Computed values

hybrid DFT (HSE06) predicts that Pb5Se4Te (C2/m) (+1.5% uniaxial strain along [001]) (remark: without LO-TO splitting) has a highest zone-center phonon frequency of 134 cm-1. DFT (PBEsol) gives AuGaN2Zr4 (#187) (remark: without LO-TO splitting) a highest zone-center phonon frequency of 518 cm-1.